Calculated properties

At the r²SCAN level, monoclinic PtPd3P (No. 12) shows a shortest distance between two atoms of 2.377 Å.
At the r²SCAN level, the (110) surface of monoclinic Ir2O2F3 (No. 15) (8.7 Å film) shows a surface energy of 1.73 J/m².
At the HSE06 level, the Va_Cd⁰ defect (site 1 of 3) in monoclinic Cd3Zn4O7 (No. 8) (28-atom cell) shows a calculated gap between filled and empty levels of 0.543 eV, a net spin moment of the cell of 2 μB and a largest spin moment on one atom of 0.734 μB.
According to PBEsol, hexagonal Li2Ba2PSb (No. 187) has a formation energy of -0.92 eV per atom.
At the MACE-MPA-0 (machine-learned potential) level, the Va_N⁰ defect (next to 3 Al and 1 Ga) in cubic GaAl6BN8 (No. 216) (32-atom cell, from the pure elements) shows a formation energy of 4.10 eV.
At the optB88-vdW level, the Va_As⁰ defect (site 5 of 6) in triclinic In4GaBAs6 (No. 1) (36-atom cell, from the pure elements) (remark: doubtful: it includes the strain energy of another functional's geometry) shows a formation energy of 0.79 eV.
At the PBEsol level, the Va_S⁰ defect (site 1 of 3) in tetragonal Pb7S5Se2 (No. 139) (28-atom cell) shows a mean outward shift of the defect site's first shell of neighbours of -0.106 Å and a largest shift of a host atom of 0.598 Å.
At the PBEsol level, a neutral Cl vacancy in Fr2AgInCl6 (Fm-3m) (40-atom cell) (remark: doubtful) shows a net spin moment of the cell of 0.500 μB and a largest spin moment on one atom of 0.122 μB.
At the PBEsol level, the (101) surface of tetragonal CaWO4 (No. 88) (4.7 Å film) shows an electron affinity of 2.30 eV.
According to PET-MAD-S 1.6 (machine-learned potential), Cl substituting for Te in La3Te4 (I-43d) (1 in 16) has a substitution energy of -0.31 eV.
According to AM05, the Li_Ti⁰ defect (site 3 of 3) in rhombohedral LiTi3O6 (No. 146) (40-atom cell, from the pure elements) (remark: doubtful: it includes the strain energy of another functional's geometry) has a formation energy of 0.70 eV.
According to PBEsol, the (11-20) surface of 4H hexagonal Ag (7.2 Å film) has a surface energy of 1.16 J/m². Measurements on Ag (Fm-3m) find a mean surface energy of 1.14 J/m² (crystal-vapour).